Computed values

formula  case  theory  work function [eV]  experimental value
C49 titanium disilicide  (001)-oriented surface, film thickness 8.9 Å  DFT (LDA)  4.71  TiSi2 (Fddd): work function 3.95 eV